DFT results

Calculations on Tl2PdHgBr6 [C2/m] with DFT (r2SCAN) yield a Br-site bond distance averaged over the first neighbor shell of 2.457 angstrom.